DFT results

vdW-DF-cx gives CrMoP<sub>2</sub> (space group P-6m2) (P-6m2 order with 6% unlike pairs) (remark: doubtful: it includes the strain energy of another functional's geometry) a ΔE relative to the P-6m2 ordered structure (12% unlike pairs) of 2.999 meV atom⁻¹.